Co4SiGe [Pmn21] was studied in PBEsol, where its mean interatomic distance between germanium and its 10 nearest neighbouring atoms equals 2.416 angstrom.
Within r²SCAN, PtPdV6Ge4 [Pm] is found to have a mean interatomic distance between germanium and its 10 nearest neighbouring atoms of 2.642 angstrom.
V2Mo2Si7Ge [Cm] was studied in r²SCAN, where its mean interatomic distance between germanium and its 10 nearest neighbouring atoms equals 2.608 angstrom and its mean interatomic distance between silicon and its 10 nearest neighbouring atoms equals 2.603 angstrom.